Computed values

1. OH-terminated amorphous SiO2 (4.1 OH nm⁻²), reaction O-H* + MoOF4 → O-MoOF3* + HF at a full inhibitor layer of acetic acid (bound by AcOH + OH* → C2H3O2* + H2O; 3.4 per nm²), 1.45 nm² supercell, gas pressure 10 Pa: transition-state theory on optB88-vdW//r²SCAN+rVV10 (remark: not checked against measurements; one patch of a glass that a learned potential made; the slab has a lower form; with estimated vibrations) log10 of the net turnover frequency in s⁻¹ at 250 °C, neglecting competing reactions -8.0, log10 of the net turnover frequency in s⁻¹ at 400 °C, neglecting competing reactions -6.4, log10 of the net turnover frequency in s⁻¹ at 550 °C, neglecting competing reactions -5.3